First-principles data

crystal & symmetry & case & theory & result \\
\hline
Ti$_{2}$TaAl$_{2}$C$_{2}$ & R$\bar{3}$m, #166 & - & DFT (r2SCAN) & calculated energy band gap 0.0 eV \\
Ba5In2Hf2O11F2 & I4/mmm & (001) surface & DFT (r2SCAN) & IP 3.5 eV \\
Cs2RbLuH6 & Fm-3m & - & DFT (r2SCAN) & V/N 23 Å3/atom \\
VTcSi$_{4}$ & P6$_{4}$22, #181 & - & DFT (r2SCAN) & formation enthalpy -0.5 eV/atom \\
WN2 & Fd-3m & (100) surface & r²SCAN+rVV10 & IP 6.2 eV \\
Ba$_{16}$BeV$_{7}$F$_{48}$ & P$\bar{1}$, #2 & - & r²SCAN+U & ρ$_{calc}$ 4.72 g/cm3; decomposition energy (negative if stable) 56 meV/atom \\
CuBe3AlO5 & R3m & (11-20) surface & DFT (r2SCAN) & γ$_{surf}$ 1.5 J/m2 \\
Mn$_{3}$Si$_{5}$ & P$\bar{4}$n2, #118 & - & DFT (r2SCAN) & maximum local magnetic moment 1.77 μ_B; saturation magnetization 0.12 T; magnitude of the spin polarization at the Fermi level 100 %; energetic preference for ferromagnetism over the lowest-lying alternative ordering 19 meV per magnetic atom \\